ωB97M-V/SMD//B3LYP-D4 run on aqueous cleavage of the Ga-O bond of Ga(OH)2(H2O)-OIn(OH)2(H2O) (a cluster model of an oxide of In, Ga, Zn or Sn, such as IGZO or ITO) by HF2⁻, 3 additional explicit waters, etchant concentration 1 mol/L, via initial coordination of the entering group to the metal (remark: this method missed its lab check; the change with temperature is unreliable; rough, as its top isn't a saddle; the metal has fewer neighbors than in many solids, so may react far more easily than its film; the metal may hold too few waters; ωB97M-V's barriers on metals are below measured ones; forms with a further bridge, which can be much lower, were left out) finished: overall free-energy barrier ΔG‡ (80 °C, largest climb from the reactants or any earlier minimum) = 19.6 kJ mol⁻¹, log10 of the Eyring rate constant per bond (s⁻¹) at 80 °C and 1 M etchant = 10.0
RPBE//rev-vdW-DF2 run on surface reaction RuH(PF2)(PF3)2_ads → Ru(PF2)(PF3)2_ads + H_ads on single-crystal Ru(0001) finished: forward barrier E_a,fwd, referenced to the adsorbed reactant = 0.27 eV
hybrid DFT (HSE06) run on an O vacancy with added 2 H near the interface of amorphous Al2O3 on amorphous InGa3Zn2O8, 0.8 Å into the amorphous InGa3Zn2O8 from interface 2 (remark: one site in one model; a lower structure may be missing; the passivant doesn't stay bonded at the defect; not checked against measurements) finished: energy released on binding 2 free H atoms, for E_F = E_VBM of amorphous InGa3Zn2O8 = 10.90 eV, −ΔE for the capture of 2 free H atoms, E_F at midgap of a-InGa3Zn2O8 = 8.04 eV, energy released on binding 2 free H atoms, for E_F = E_CBM of amorphous InGa3Zn2O8 = 5.18 eV
r²SCAN-D4//ωB97X-D3(BJ) run on gas-phase dissociative ionization e⁻ + InCl2(OtBu) → InCl(OtBu)⁺ + Cl + 2 e⁻ (remark: not checked against measurements) finished: thermodynamic threshold energy at 0 K = 11.08 eV
rev-vdW-DF2//r²SCAN+rVV10 run on atomic H adsorbed on bare In0.5Ga0.5As(110), coverage 0.69 per nm² (remark: the same calculation in r2SCAN+rVV10 missed its lab check; the alloy is an ordered stand-in) finished: electronic adsorption energy ΔE_ads, exothermic negative = -1.95 eV, adsorption energy using one-half the total energy of free H2 as the zero = 0.48 eV
DFT (PBEsol) run on Ca-Zr co-doped wurtzite AlN with 16.7% Ca and 16.7% Zr on the cation sites, (0001) layer biaxially strained by -2%, one quasi-random Al32Ca8Zr8N48 structure, one polar domain (remark: not checked against measurements) finished: elastic stiffness coefficient c11 (Voigt notation) = 262 GPa, elastic stiffness coefficient c12 (Voigt notation) = 136 GPa, elastic stiffness coefficient c13 (Voigt notation) = 121 GPa, elastic stiffness coefficient c33 (Voigt notation) = 242 GPa, elastic stiffness coefficient c44 (Voigt notation) = 62 GPa
PBEsol + Boltzmann transport with a constant mean free path run on SrAg2Si2 (#139), crystal structure from r2SCAN (remark: not checked against measurements) finished: orbital magnetoresistance with the field perpendicular to the current (three-axis average, field × mean free path = 100 T nm) = 0.47 %, orbital magnetoresistance with the field perpendicular to the current (three-axis average, field × mean free path = 1000 T nm) = 19 %, longitudinal orbital magnetoresistance Δρ/ρ at Bℓ = 100 T nm, averaged over three axes = 0.26 %, longitudinal orbital magnetoresistance Δρ/ρ at Bℓ = 1000 T nm, averaged over three axes = 12 %
optB88-vdW//r²SCAN+rVV10 run on bare Cu(111), bis(cyclopentadienyl)ruthenium adsorbed on a full inhibitor layer of 3-hexyne (bound by hexyne → C6H9* + ½ H2; 2.7 per nm²), 1.48 nm² cell (remark: not checked against measurements) finished: E_ads of the molecule (negative = bound) = -0.70 eV